## TS2 for cleavage of the Ga–N bond of the GaN model cluster Ga(OH)F(H2O)-NHGa(OH)2(H2O) by HF in water, 3 further explicit waters, etchant at 1 mol/L, a path on which the metal first binds the new group; at this point: Ga-N breaks
ωB97M-V/SMD//B3LYP-D4 results
WBI of the Ga–N bond to the leaving group: 0.09
IAO atomic charge at the Ga centre: 1.42 e
net atomic charge of the leaving N from IAO population analysis: -0.99 e